Calculated properties

1. diamond cubic Si (Fd-3m), Ge on Si's site next to interstitial C, charge +1, spin 1/2, about Cs symmetry, nucleus: Si with 4 Si at 2.29 to 2.36 Å, 3.39 Å from the atom with the most spin, mean of 2 alike: hybrid DFT (HSE06) (remark: sensitive to the k-mesh) spin density integrated over the atom's Voronoi cell 0.041 electrons, site-projected net spin of s character (PAW sphere) 0.004 electrons, PAW-sphere p spin population of the atom 0.018 electrons, d-orbital spin population in the atom's PAW sphere 0.001 electrons